Calculated properties

DFT-r2SCAN predicts that Ag15Cu8Hg(PO4)8 [P1] has a density of 6.26 g/cm³, an energy above competing phases of 74 meV/atom, a cohesive energy of 4.26 eV/atom and a states at Fermi level of 0.00 per eV per atom.